DFT results

With PBEsol, we obtain for a film, in (010) orientation, of dicesium selenide (around 10 Å in thickness) an ionization potential of 2.7 eV.
With LDA, we obtain for V_{Si}^{×} (site 2 of 3) in a sheet of silicon monoarsenide (simulation box of 36 atoms) an ionization potential of 5.2 eV.
Calculations on a (110)-oriented HfSnS3Se surface [Imm2, #44] (15.6 Å slab) with LDA yield an ionization potential of 6.0 eV.
Calculations on the (100) surface of Tl2HgSnTe4 [I-42m] (12.6 Å film) with mBEEF yield an ionization potential of 5.6 eV.
Calculations on a (11-20)-oriented ZnHfN2 surface [R-3m, #166] (6.6 Å slab) with PBEsol yield an ionization potential of 4.5 eV.
Calculations on a sheet of InGeTe [R-3m] (2 layers) with HSE12 yield an ionization potential of 5.3 eV.
With BEEF-vdW, we obtain for a (110)-oriented KAuC2 surface [P4/mmm, #123] (12.0 Å slab) an ionization potential of 5.2 eV.
Calculations on a (100)-oriented Zn4O3S surface [I-42m, #121] (11.9 Å slab) with vdW-DF2 yield an ionization potential of 5.2 eV.
Calculations on a (11-20)-oriented LaAlWO6 surface [P312, #149] (5.1 Å slab) with r2SCAN yield an ionization potential of 7.7 eV.
Calculations on a 2D sheet of CoTeBr [C2/m, #12] (5-layer slab) with HSE06 yield an ionization potential of 5.6 eV.
With PBEsol+D3(BJ), we obtain for the (11-20) surface of InAlO3 [R3c] (5.1 Å film) an ionization potential of 6.4 eV.
With TASK, we obtain for a film, in (100) orientation, of K2CdSiTe4 (with a thickness of about 13 Å, orientation given in the ordered crystal's own axes) an ionization potential of 5.5 eV.
Calculations on a (100)-oriented BiInSe3 surface [Pnma, #62] (4.9 Å slab) with PBEsol+D3(BJ) yield an ionization potential of 5.4 eV.
Calculations on a (010)-oriented Rb2CuTaSe4 surface [Fddd, #70] (6.9 Å slab) with HISS yield an ionization potential of 5.2 eV.
With r²SCAN+rVV10+SOC, we obtain for a (010)-oriented CaYCuTe3 surface [P21/m, #11] (4.2 Å slab) an ionization potential of 5.1 eV.
With HSE06, we obtain for a 2D sheet of ZrTiI4 an ionization potential of 4.3 eV.
With r²SCAN+rVV10, we obtain for the (100) surface of AgPS [Pnma] (17.7 Å film) an ionization potential of 4.7 eV.
Calculations on a sheet of TeSe2 [C2] (3 layers) with r²SCAN+D3(BJ)+SOC yield an ionization potential of 5.2 eV.
Calculations on a (010)-oriented MgHgS2 surface [Cm, #8] (9.4 Å slab) with LDA (remark: doubtful: the cell's symmetry or starting geometry may have kept it from a lower structure) yield an ionization potential of 6.0 eV.
Calculations on a (100)-oriented Cs2CaCl2I2 surface [I4/mmm, #139] (10.8 Å slab) with HSE06 yield an ionization potential of 6.1 eV.
With r²SCAN+rVV10, we obtain for a (010)-oriented In2MnZr2S6 surface [C2/m, #12] (5.4 Å slab) (remark: not the ground state) an ionization potential of 4.8 eV.
With HSE12s, we obtain for a (100)-oriented SrCaSb surface [I4/mmm, #139] (4.8 Å slab) an ionization potential of 2.5 eV.
With r²SCAN+D3(BJ), we obtain for the (001) surface of NaSO4 [P-1] (5.8 Å film) an ionization potential of 7.7 eV.
Calculations on a (010)-oriented Cd4ZnS4Se surface [Imm2, #44] (8.1 Å slab) with LDA yield an ionization potential of 5.9 eV.
With HISS, we obtain for Te_{Se} (site 1 of 2) in a sheet of In2SSe2 (1 out of 8) an ionization potential of 6.6 eV.
With PBEsol, we obtain for a (10-10)-oriented Ge2Si surface [P-3m1, #164] (3.4 Å slab, dangling bonds saturated with H) an ionization potential of 5.1 eV.
Calculations on a (100)-oriented Mg2CdZnO4 surface [I-42m, #121] (4.7 Å slab) with LDA yield an ionization potential of 6.2 eV.
With r2SCAN, we obtain for the (100) surface of LaSeCl [Pnma] (18.8 Å film) an ionization potential of 6.0 eV.
Calculations on a film, in (100) orientation, of potassium trifluoromanganate (~9 Å thick, outermost F replaced by H) with HSE06 yield an ionization potential of 5.1 eV.
Calculations on a (100)-oriented Mg2ZnS2Se surface [Cmc21, #36] (6.0 Å slab) with LDA yield an ionization potential of 5.9 eV.
Calculations on a (001)-oriented ferrous dititanate surface [Cmcm, #63] (5.0 Å slab) with r²SCAN+rVV10 yield an ionization potential of 4.1 eV.
Calculations on a (110)-oriented Ag2SnTe3 surface [Cmc21, #36] (20.2 Å slab) with GAM yield an ionization potential of 4.9 eV.